The (111) surface of L12 ZrPt3 (Pm-3m) (6.9 Å film) was studied in r2SCAN, where its workfunction equals 5.0 eV. Within r2SCAN, Zr3Ti3Ge2Si (10-10) (P-62m) (12.1 Å thick film) is found to have a workfunction of 3.5 eV. HfPdCu (110) (I4mm) (9.5 Å thick film) was studied in AM05, where its workfunction equals 3.9 eV. Within r2SCAN+SOC, the (110) surface of ScPt2In (P4/mmm) (17.0 Å film) is found to have a workfunction of 4.3 eV.